Computed values

| formula | symmetry | system | functional | result |
|---|---|---|---|---|
| cubic TeZr₇ | No. 225 | Br_Te defect, 1 of 4 replaced | DFT-LDA | average DOS within approximately ±0.4 eV of the Fermi level 1.253 states/eV per atom |
| PtHg | P4/mmm | (110) surface, 16.8 Å film | WC | work function φ 4.03 eV |